First-principles data

We ran r2SCAN+rVV10 on C2H8Br2CdN4S2 (space group Pnma) and found that its shortest N–H distance is 1.01 Å, its shortest C–N distance is 1.32 Å, its shortest C–S distance is 1.72 Å, its shortest H–Br distance is 2.36 Å and its shortest Cd–S distance is 2.53 Å.